First-principles data

According to r2SCAN+rVV10, a free-standing (111) slab of monoclinic (P21/c) HfO2 with 3 cation layers (with 4 × (O replaced by 2 F) on each face per 49 Å² cell) (remark: not checked against measurements) has a cation layer 1–2 spacing (surface layer = 1, avg. of both sides) of 2.820 Å.

According to r2SCAN+rVV10, an unsupported (110) nanosheet comprising 16 cationic layers of orthorhombic Pca21-ZrO2 (polar axis c, bare) (remark: not checked against measurements) has a cation layer 1–2 spacing (surface layer = 1, avg. of both sides) of 1.329 Å, a cation layer 2–3 spacing (surface layer = 1, avg. of both sides) of 2.207 Å, a cation layer 3–4 spacing (surface layer = 1, avg. of both sides) of 1.526 Å, a cation layer 4–5 spacing (surface layer = 1, avg. of both sides) of 2.086 Å, a cation layer 5–6 spacing (surface layer = 1, avg. of both sides) of 1.583 Å and a cation layer 6–7 spacing (surface layer = 1, avg. of both sides) of 2.058 Å.

At the r2SCAN+rVV10 level, a freestanding (112)-oriented tetragonal Hf0.5Zr0.5O2 (P42/nmc) thin film with a thickness of 8 cation layers (indexed on a 3.6 × 3.6 × 5.2 Å cell, Hf and Zr in alternate planes, in-plane lattice relaxed, with areas as cut, bare) (remark: not checked against measurements; the film left that phase as it relaxed, and what it became depends on the search) shows a cation layer 1–2 spacing (surface layer = 1, avg. of both sides) of 1.285 Å, a cation layer 2–3 spacing (surface layer = 1, avg. of both sides) of 2.230 Å, a cation layer 3–4 spacing (surface layer = 1, avg. of both sides) of 1.478 Å and a cation layer 4–5 spacing (surface layer = 1, avg. of both sides) of 2.131 Å.